Computed values

crystal	functional	remark	log10 of the desorption rate constant in s⁻¹ (200 °C)	log10 of the desorption rate constant in s⁻¹ (300 °C)	log10 of the desorption rate constant in s⁻¹ (400 °C)
HCHO adsorbed on Mo(110)	detailed balance with unit sticking on optB88-vdW//rev-vdW-DF2	the same calculation in rev-vdW-DF2 missed its lab check on binding energies	-7.1	-2.9	0.0